First-principles data

According to r²SCAN+rVV10, Rb3PaU3Te8 (R-3m) has a minimum Pa–Te interatomic distance of 3.12 Å, a minimum U–Te interatomic distance of 3.17 Å and a minimum Rb–Te interatomic distance of 3.63 Å.

At the r2SCAN level, Cu₂Ag₇ (C2/m) shows an occupation n_3d per Cu atom of 9.8, a Cu 3d-band center vs. EF (occupied states) of -2.58 eV, an occupation n_4d per Ag atom of 9.9 and an Ag 4d-band center vs. EF (occupied states) of -4.84 eV.